Computed values

| formula | space group | measured | functional | crystal density [g/cm3] | average nearest-neighbour interatomic distance [Å] | unit cell dimension a [Å] | unit-cell edge length c [Å] | mean distance d_avg of the 6 nearest atoms from the Mg site [Å] |
|---|---|---|---|---|---|---|---|---|
| magnesite (magnesium carbonate) | No. 167 | density = 2.958 g/cm³ (magnesite), a = 4.633, c = 15.016 Å (magnesite) | DFT (PBEsol) | 3.016 | 1.454 | 4.648 | 14.88 | 2.098 |